1. Zr₂MoIn [Fm3̄m], (210) face: r2SCAN meta-GGA surface energy 1.89 J m-2
2. cubic double perovskite strontium aluminum niobate, (311) face: r2SCAN meta-GGA (remark: may be polar) surface energy 2.37 J m-2
3. K₃Ca₂SbO₆ [C2/m], (131) face: r2SCAN meta-GGA surface energy 0.60 J m-2
4. Mg2Zn3Sn6 [Cmcm], (041) surface: r2SCAN meta-GGA (remark: perhaps lowered by a distortion) surface energy 0.45 J m-2
5. Zr₂Ni₃Ga₅ [Cmc2₁], (021) face, spin-restricted: r2SCAN meta-GGA surface energy 1.72 J m-2
6. BaSrSiO4 [P21/m], (10-1) surface: r²SCAN+rVV10 surface energy 0.62 J m-2
7. Hf₃GeO₈ [I4̄2m], (001) face: r2SCAN meta-GGA surface energy 1.38 J m-2
8. NaHoCl₄ [P1̄], (111) face: r²SCAN+rVV10 surface energy 0.26 J m-2
9. Y₂SeS₂ [Immm], (103) face: r2SCAN meta-GGA surface energy 0.58 J m-2
10. Ti₃C [Immm], (001) face: r2SCAN meta-GGA surface energy 1.94 J m-2
11. Sc₂Mn₁₂GaGe₁₁ [P6̄m2], (0001) face: r2SCAN meta-GGA surface energy 1.50 J m-2
12. Fe₂CoSn [F4̄3m], (110) face: r2SCAN meta-GGA surface energy 1.49 J m-2